First-principles data

* rhombohedral InAsSnS (R3m, no. 160): hybrid DFT (HSE06) DOS near EF (about ±0.2 eV) 0.103 states/eV per atom
* tetragonal Ag2CdSiTe4 (I-42m, no. 121): DFT-PBEsol ΔHf -0.12 eV atom⁻¹
* orthorhombic Mo3Mn (Cmmm, no. 65): DFT-PBEsol volume 14.3 Å^3/atom
* monoclinic ordered Ta0.5Nb0.5As2 (Cm, no. 8), uniaxial [001] strain of -3%: hybrid DFT (HSE06) calculated Eg 0.00 eV
* cubic CoInSb (F-43m, no. 216): DFT-PBEsol lowest q = 0 optical phonon frequency ν_opt (minus sign if imaginary) 144.0 1/cm, electron-phonon coupling constant λ 0.355, electron mean free path λ (300 K) 7.309 nm
* orthorhombic Ag2InF5 (Immm, no. 71): DFT-PBEsol lowest q = 0 optical phonon frequency ν_opt (minus sign if imaginary) 46.24 1/cm
* cubic SrPd4Ag (F-43m, no. 216): PET-MAD-S 1.6 (machine-learned potential) (remark: without LO-TO splitting) highest-frequency Γ mode without LO–TO splitting 269 1/cm
* Cs3Li3P2 (R-3m): r2SCAN+D3(BJ)-ATM hole conductivity effective mass (directional harmonic mean) 2.162 mₑ